DFT results

## gas-phase dissociative electron attachment e⁻ + CF2=CFCH=CH2 → CH2CCFCF2⁻ + H, parent molecule: 1,1,2-trifluoro-1,3-butadiene
B2GP-PLYP-D3(BJ)//ωB97X-D3(BJ) results
remark: not checked against measurements
thermochemical threshold energy at 0 K: 3.02 eV